Q: What does RPBE give for LiBF4 (Cmcm) (remark: doubtful: it includes the strain energy of another functional's geometry)?
A: The formation energy per atom is -2.86 eV per atom.
Experiment gives LiBF4 (orthorhombic) a formation enthalpy of -1876 kJ/mol (298.15 K).

Q: What does PBEsol give for CdGePAs (R3m)?
A: The formation energy per atom is 0.10 eV per atom.

Q: What does LDA give for Ba₂CaWO₆ (I4/m) (remark: doubtful: it includes the strain energy of another functional's geometry)?
A: The formation energy per atom is -3.18 eV per atom.

Q: What does PET-OMat-S (machine-learned potential) give for LiBiS₂ (Amm2)?
A: The formation energy per atom is -0.62 eV per atom.

Q: What does SevenNet-l3i5 (machine-learned potential) give for Sr₂SnPbO₆ (P4/mmm)?
A: The formation energy per atom is -1.88 eV per atom.

Q: What does PET-MAD-S 1.6 (machine-learned potential) give for ordered Cd₀.₅Mg₀.₅F₂ (Cmmm)?
A: The formation energy per atom is -3.14 eV per atom.

Task: estimate the LDA result for In₄Br₇ (R3̄m).
Answer: formation energy per atom -1.02 eV per atom

Task: estimate the MACE-MPA-0+D3(BJ) (machine-learned potential) result for HfSnO₄ (P2₁2₁2).
Answer: formation energy per atom -2.82 eV per atom